Gd₂CdSe₄ (Fd3̄m, #227)
functional: r2SCAN
formation energy: -1.74 eV atom⁻¹

BaLu₂S₄ (Pnma, #62)
functional: r2SCAN
formation energy: -2.43 eV atom⁻¹